{"compound": "GaSr4NaAs2Te3", "space_group": "Cccm, No. 66", "method": "r2SCAN+rVV10", "mass density [g/cm3]": 4.66, "formation energy with respect to competing phases [meV atom⁻¹]": 45, "E_coh per atom [eV atom⁻¹]": 3.79}
{"compound": "YRu2Ge2", "space_group": "I4/mmm", "method": "DFT (r2SCAN)", "mass density [g/cm3]": 8.21, "formation energy with respect to competing phases [meV atom⁻¹]": -91, "E_coh per atom [eV atom⁻¹]": 5.60, "DOS at the Fermi level [per eV per atom]": 0.44}
{"compound": "BiLaSbI3", "space_group": "P3, No. 143", "method": "r2SCAN+rVV10", "mass density [g/cm3]": 5.00, "formation energy with respect to competing phases [meV atom⁻¹]": 110, "E_coh per atom [eV atom⁻¹]": 3.40}
{"compound": "Sr19O20", "space_group": "P4/nnc, No. 126", "method": "DFT (r2SCAN)", "mass density [g/cm3]": 4.88, "formation energy with respect to competing phases [meV atom⁻¹]": 103, "E_coh per atom [eV atom⁻¹]": 5.14}
{"compound": "Ta4NiMg3Bi2La2Sr4O24", "space_group": "P-1, No. 2", "method": "DFT (r2SCAN)", "mass density [g/cm3]": 7.52, "E_coh per atom [eV atom⁻¹]": 6.20}
{"compound": "Sn14In4Fe14Mn4Sc3", "space_group": "Cmmm, No. 65", "method": "DFT (r2SCAN)", "mass density [g/cm3]": 7.97, "formation energy with respect to competing phases [meV atom⁻¹]": 26, "E_coh per atom [eV atom⁻¹]": 3.83, "DOS at the Fermi level [per eV per atom]": 0.41}
{"compound": "Ti16Ni48C", "space_group": "Fm-3m", "system": "no spin", "method": "DFT (r2SCAN)", "mass density [g/cm3]": 8.09, "E_coh per atom [eV atom⁻¹]": 5.11, "DOS at the Fermi level [per eV per atom]": 0.628}
{"compound": "Pb2Zr2C", "space_group": "P-3m1, No. 164", "method": "DFT (r2SCAN)", "mass density [g/cm3]": 8.92, "formation energy with respect to competing phases [meV atom⁻¹]": 137, "E_coh per atom [eV atom⁻¹]": 5.43, "DOS at the Fermi level [per eV per atom]": 0.77}
{"compound": "GaMo2WB3", "space_group": "Cmcm, No. 63", "method": "DFT (r2SCAN)", "mass density [g/cm3]": 10.44, "formation energy with respect to competing phases [meV atom⁻¹]": 29, "E_coh per atom [eV atom⁻¹]": 6.19, "DOS at the Fermi level [per eV per atom]": 0.31}
{"compound": "Ba3SnGe3Se", "space_group": "Pnma", "method": "DFT (r2SCAN)", "mass density [g/cm3]": 5.13, "formation energy with respect to competing phases [meV atom⁻¹]": 29, "E_coh per atom [eV atom⁻¹]": 4.00}
{"compound": "Ca7Cu8MgO16", "space_group": "P-4m2", "method": "hybrid DFT (HSE06)", "mass density [g/cm3]": 4.75, "formation energy with respect to competing phases [meV atom⁻¹]": 39}
{"compound": "hexagonal rhenium diboride", "method": "DFT (r2SCAN)", "mass density [g/cm3]": 12.68, "formation energy with respect to competing phases [meV atom⁻¹]": -91, "E_coh per atom [eV atom⁻¹]": 7.03, "DOS at the Fermi level [per eV per atom]": 0.20, "measured": "density = 12.68 g/cm³ (hexagonal, theoretical density from lattice)"}
{"compound": "W4BaN5", "space_group": "P4/mmm, No. 123", "method": "r2SCAN+rVV10", "mass density [g/cm3]": 11.72, "formation energy with respect to competing phases [meV atom⁻¹]": 73, "E_coh per atom [eV atom⁻¹]": 6.61, "DOS at the Fermi level [per eV per atom]": 0.22}
{"compound": "Nb11MnSi24", "space_group": "C222", "method": "DFT (r2SCAN)", "mass density [g/cm3]": 5.61, "formation energy with respect to competing phases [meV atom⁻¹]": 23, "E_coh per atom [eV atom⁻¹]": 5.65, "DOS at the Fermi level [per eV per atom]": 0.30}
{"compound": "Al7Fe4CsO17", "space_group": "P6_3/mmc, No. 194", "method": "r2SCAN+U", "mass density [g/cm3]": 4.04, "formation energy with respect to competing phases [meV atom⁻¹]": 14}
{"compound": "Ti2HfN3", "space_group": "P6_3/mmc, No. 194", "method": "DFT (r2SCAN)", "mass density [g/cm3]": 8.54, "formation energy with respect to competing phases [meV atom⁻¹]": 81, "E_coh per atom [eV atom⁻¹]": 6.87, "DOS at the Fermi level [per eV per atom]": 0.32}
{"compound": "monoclinic copper germanium sulfide", "method": "DFT (r2SCAN)", "mass density [g/cm3]": 4.48, "formation energy with respect to competing phases [meV atom⁻¹]": 9, "E_coh per atom [eV atom⁻¹]": 3.83, "measured": "density = 4.36 g/cm³"}
{"compound": "Ba23Sr6BeO30", "space_group": "P1", "method": "PBE0", "mass density [g/cm3]": 5.75, "formation energy with respect to competing phases [meV atom⁻¹]": 44}
{"compound": "Sr7PdSc16Se32", "space_group": "P-1", "method": "HSEsol", "mass density [g/cm3]": 4.54, "formation energy with respect to competing phases [meV atom⁻¹]": 68}
{"compound": "LaPt4Hg", "space_group": "F-43m", "method": "DFT (r2SCAN)", "mass density [g/cm3]": 16.37, "formation energy with respect to competing phases [meV atom⁻¹]": -77, "E_coh per atom [eV atom⁻¹]": 5.38, "DOS at the Fermi level [per eV per atom]": 0.29}
{"compound": "ordered GaSe0.5S0.5", "space_group": "R3m, No. 160", "method": "DFT (r2SCAN)", "mass density [g/cm3]": 4.32, "formation energy with respect to competing phases [meV atom⁻¹]": 12, "E_coh per atom [eV atom⁻¹]": 3.51}
{"compound": "CuNa3Te2", "space_group": "I4_132, No. 214", "method": "r2SCAN+rVV10", "mass density [g/cm3]": 3.64, "formation energy with respect to competing phases [meV atom⁻¹]": 101, "E_coh per atom [eV atom⁻¹]": 2.84}
{"compound": "GaSiTe", "space_group": "R-3m, No. 166", "method": "r2SCAN+rVV10", "mass density [g/cm3]": 4.69, "formation energy with respect to competing phases [meV atom⁻¹]": 25, "E_coh per atom [eV atom⁻¹]": 3.70}
{"compound": "Cs8Zr3Ti11GeTaAsO35", "space_group": "P1, No. 1", "method": "DFT (r2SCAN)", "mass density [g/cm3]": 4.25, "formation energy with respect to competing phases [meV atom⁻¹]": 41, "E_coh per atom [eV atom⁻¹]": 6.12}